DFT results

formula, system, functional, remark, core-level Ge 2p binding-energy shift (relative to the same atom without the defect) [eV]
GeO2 film on the Ge(001) substrate in model 2, Ge atom (bonded to 5 O at 1.78 to 1.88 Å; 1.9 Å from the defect's centre; 5.0 Å into the amorphous GeO2 from the interface) at an O dangling bond (backed by one Ge) (charge -1; 4.4 Å into the amorphous GeO2 from the interface) in a stack, r²SCAN ΔSCF on HSE06 geometries, atoms' shifts narrowly missed their lab check; one small model of the interface, -1.17